- In-Ga-O in the amorphous phase (In:Ga at. ratio 1:5), Ga atom (with a share of the trapped electrons; neighbours O at 1.93, 1.97 and 2.00 Å; nearest metal Ga at 3.08 Å; 2.16 Å from the defect) at interstitial H (charge -1; as a hydroxyl; nearest metals Ga at 2.2 Å, Ga at 2.3 Å, In at 2.7 Å, Ga at 3.3 Å and Ga at 3.6 Å): LAK on r2SCAN geometries (remark: such values missed their lab check; a learned potential made the glass; the structure isn't a minimum in HSE06; it may ionize in a larger cell; metals trap two of the electrons, and in HSE06 such forms are almost never as stable as charge +1) C_Q(⁷¹Ga) -24.3 MHz, asymmetry parameter of the nuclear quadrupole interaction 0.48
- rock-salt MgO, N–Li defect pair (N_O–Li_Mg), spin-1/2 center with charge +3, near-Cs symmetry: HSE summed spin population Σρ(Li) 0.03 electrons, summed spin population Σρ(Mg) 0.02 electrons, summed spin population Σρ(N) 0.59 electrons, summed spin population Σρ(O) 0.36 electrons
- anatase TiO2 [I41/amd], substitutional Ni impurity at the Ti site (Ni_Ti), spin state with total moment 1 μB for defect charge +1 and 0 μB for defect charge 0: r²SCAN (remark: the same atoms are lower as another defect; such barriers missed their lab check, and real ones can be far lower) classical electron-capture energy barrier from the crossing of the configuration-coordinate curves, initial charge +1 0.40 eV
- SiO2(101) (α-cristobalite, 4.9 single silanols/nm²), band of the bend of OH bonded to Si (one mode per cell) at the reacting site after the step Hf-O-H* + Hf(NMe2)4 → Hf-O-Hf(NMe2)3* + HNMe2 (earlier: HfCl4 binds at O-H and loses Cl as HCl, then H2O replaces the grafted group's Cl with OH, releasing HCl (three times)), lateral cell size 1.6 nm²: r2SCAN+rVV10 (remark: such values missed their lab check in r2SCAN+rVV10; the product may have lower forms) harmonic normal-mode frequency 1305 cm-1